## oxygen vacancy in a TiN(001)/a-ZrO2/TiN(001) electrode stack, 2.0 Å from the outermost electrode layer at interface 1, site with 1 Ti + 3 Zr nearest neighbours, areal density 8.6×10¹³ cm⁻²
HSE06 results
remark: one site in one model
number of electrons the electrode gains from the defect, from Bader analysis: 0.94

## chlorine at the Σ3 (111) coherent twin boundary with a [1-10] tilt axis in fcc iridium, areal solute density 1.3 atoms/nm²
RPBE results
remark: the same calculation in r2SCAN missed its lab check
E_seg at the most stable site (reference: most stable site in bulk Ir, negative = bound): -0.16 eV

## gas-phase dissociation La(iPr-fmd)2 → La(iPr-fmd) + iPr-fmd, iPr-fmd: N,N'-diisopropylformamidinato
ωB97M-V//ωB97X-D3(BJ) results
remark: not checked against measurements; a ground state's spin is unsure
bond dissociation energy at 0 K: 4.67 eV

## freestanding (001)-oriented monoclinic HfO2 (P21/c) thin film with a thickness of 6 cation layers, adsorbate density 1 NH3/26 Å² on each face
r²SCAN+rVV10 results
remark: not checked against measurements; sensitive to the arrangement of H; the k-mesh can miss a band edge
ionisation energy on the higher-vacuum-level side: 6.07 eV
depth of the valence band maximum below the lower of the two surface vacuum levels: 5.90 eV
electron affinity of the surface with the higher vacuum level: 1.90 eV
EA (lower-vacuum-level face): 1.72 eV
computed band gap (counting any surface states): 4.18 eV

## hydrogenated amorphous silicon carbon nitride (SiCN:H) with 39 at.% H (model composition Si36N22C28H54), reaction Si-C + H2 → Si-H + H-C of one molecule with one Si-C bond, at one 1.92 Å bond picked as typical, with the attacked Si bonded to 2 N and 2 C, and the leaving C to 4 Si at angles of 98°, 106° and 108° to the bond, in the product
r²SCAN+rVV10 results
remark: the glass is a bond-switching model
Si–C distance for the scissile bond (attacked to departing atom): 3.22 angstrom
d(Si–H) between the attacked atom and the attacking atom from the molecule: 1.44 angstrom
H(attacking)–H(transferred) distance: 3.13 angstrom
separation between the departing carbon and the hydrogen being transferred: 1.11 angstrom

## gaseous TiCl(NMe2), name: chloro(dimethylamido)titanium
ωB97M-V//ωB97X-D3(BJ) results
energy change of the cation on relaxation from the neutral geometry: -0.19 eV

## wurtzite CoO(0001) with 5.7 bridging OH per nm² (a model of cobalt's native oxide), reaction Ru(tmm)(CO)3 → Ru(tmm)(CO)2* + CO (Ru(tmm)(CO)3 = tricarbonyl(trimethylenemethane)ruthenium) at a full inhibitor layer of acetic acid (bound by AcOH + OH* → C2H3O2* + H2O; 5.7 per nm²), 1.40 nm² cell, gas at 10 Pa
transition-state theory on rev-vdW-DF2//r²SCAN+rVV10 results
remark: not checked against measurements; from a constrained structure, not a true saddle; the final products' energy is unknown; this method nearly closes the oxide's gap; with estimated vibrations
log10 of the net turnover frequency in s⁻¹ at 150 °C, neglecting competing reactions: -61.5
log10 of the net turnover frequency in s⁻¹ at 250 °C, neglecting competing reactions: -49.9
log10 of the net turnover frequency in s⁻¹ at 350 °C, neglecting competing reactions: -41.9

## TiO2:Sc (rutile, 2 Sc_Ti + 1 V_O in 8 f.u.), lowest arrangement found, (110) film clamped to the lattice of IrO2, space group Imm2, the ideal rutile cell's axes a ≤ b
LDA results
remark: the same calculation in PBEsol on the r2SCAN+rVV10 structure missed its lab check; for one orientation of the dopants
ion-clamped dielectric constant in the a direction: 5.85
ε∞ (E ∥ b): 5.85
ε∞ along c: 6.43

## diamond cubic Si (Fd-3m), interstitial Hf, charge +2, spin 1, about C3v symmetry, nucleus: Si with 4 Si at 2.33 to 2.52 Å and 1 Hf at 2.52 Å, 2.52 Å from the atom with the most spin, mean of 3 alike
PBEsol on HSE06 geometries results
remark: the ground state is unsure
atomic spin population (Voronoi partitioning): 0.049 electrons

## bare W(110), reaction HfCpCl3 → C5H4Cl3Hf* + H* (by C-H scission; HfCpCl3 = trichloro(cyclopentadienyl)hafnium) at a full inhibitor layer of butanethiol (bound by BuSH → C4H9* + S* + ½ H2; 2.7 per nm²), 1.48 nm² cell, gas at 10 Pa
transition-state theory on r²SCAN+rVV10 results
remark: not checked against measurements; assumes that the H is carried off; the inhibitors move aside, over an unknown barrier; with estimated vibrations
log10 of the net turnover frequency in s⁻¹ at 150 °C, neglecting competing reactions: -7.6
log10 of the net turnover frequency in s⁻¹ at 250 °C, neglecting competing reactions: -6.5
log10 of the net turnover frequency in s⁻¹ at 350 °C, neglecting competing reactions: -5.7

## [WO(C4H4O5)(OH)2] in water, distorted octahedral, singlet, ligand bound by 1 alcohol O and 2 carboxyl O, protonated at carboxyl O; ligand, in any protonation state: L-malate
B3LYP-D4/C-PCM with no outer waters results
largest harmonic vibrational wave number ν̃: 3768 1/cm

## amorphous multicomponent oxide with In, Ga and Zn cations in a mole ratio of 5:1:3, O atom (bonded to 3 In and 1 Zn at 2.09 to 2.38 Å), sample 3, generated by quenching, no defect introduced
LAK on r²SCAN geometries results
remark: such values missed their lab check; a learned potential made the glass
nuclear quadrupole coupling constant C_Q of ¹⁷O: -0.92 MHz